Calculated properties

| formula | symmetry | theory | theoretical E_gap [eV] |
|---|---|---|---|
| Li₄CuNBrCl | Imm2 | evGW@r2SCAN | 2.85 |